TlLaO (P4/nmm) by r2SCAN meta-GGA => ρλ along the worst axis 78.5 ×10⁻¹⁶ Ω m²